{"formula": "As7Ni12Y2", "sg": "P-6, No. 174", "xc": "r2SCAN", "Fermi velocity [10⁵ m/s]": 2.00}